Task: estimate the r2SCAN result for wurtzite magnesium telluride (at a pressure of 1 GPa).
Answer: volume change -2.476 %

Task: estimate the r2SCAN result for ScCuCoGa (space group F-43m) (on the lattice of ScIrCoGa).
Answer: D(E) averaged from about 0.2 eV below to about 0.2 eV above EF 0.361 states/eV per atom, mean Fermi velocity ⟨vF⟩ 4.714 10⁵ m/s, near-EF spin polarization 16.45 %, largest single-site spin moment (m_max) 1.630 Bohr magnetons, direction-averaged Drude plasma frequency 4.087 eV and directionally averaged resistivity–mean free path product 16.55 10⁻¹⁶ Ω m²

Task: estimate the r²SCAN+SOC result for orthorhombic PdCd₃ (space group Fmmm, orthorhombic).
Answer: D(E) averaged from about 0.4 eV below to about 0.4 eV above EF 0.283 states/eV per atom

Task: estimate the DSH result for orthorhombic Li₂PbGeSe₂S₂ (space group Fmm2, orthorhombic).
Answer: calculated E_gap 3.03 eV

Task: estimate the LDA result for tetragonal LaAuGa₆ (space group P4/mmm, tetragonal) (remark: doubtful: it includes the strain energy of another functional's geometry).
Answer: formation energy per atom -0.47 eV/atom

Task: estimate the PBEsol result for Ba2V3O9 (space group P21) (-0.5% biaxial strain in the (001) plane).
Answer: calculated E_gap 0.00 eV

Task: estimate the HSE06 result for tetragonal NbNi₂Si₂ (space group I4/mmm, tetragonal).
Answer: formation energy per atom -0.66 eV/atom

Task: estimate the optB86b-vdW result for tetragonal Ti₂Ir₂NiCuAl₂ (space group P4̄m2, tetragonal).
Answer: D(E) averaged from about 0.2 eV below to about 0.2 eV above EF 0.785 states/eV per atom

Task: estimate the vdW-DF-cx result for cubic ZrRu₂Si (space group Fm3̄m, cubic) (-3% [001] uniaxial strain).
Answer: atomic volume 14.4 Å^3/atom

Task: estimate the HSE06 result for hexagonal HfTi₂S₃ (space group P6̄2c, hexagonal).
Answer: longitudinal sound velocity vl (polycrystalline) 6.726 km s⁻¹, polycrystalline transverse sound velocity 4.020 km s⁻¹ and θD from elastic constants 531.8 K

Q: What does HISS give for tetragonal TiZrIn (space group I4mm, tetragonal) (lattice fixed to that of ScZrIn)?
A: The D(E) averaged from about 0.2 eV below to about 0.2 eV above EF is 0.552 states/eV per atom and the mean Fermi velocity ⟨vF⟩ is 4.476 10⁵ m/s.

Task: estimate the LDA result for TiRhAg2 (space group I4/mmm) (at 1.5 GPa).
Answer: D(E) averaged from about 0.2 eV below to about 0.2 eV above EF 0.410 states/eV per atom and mean Fermi velocity ⟨vF⟩ 4.144 10⁵ m/s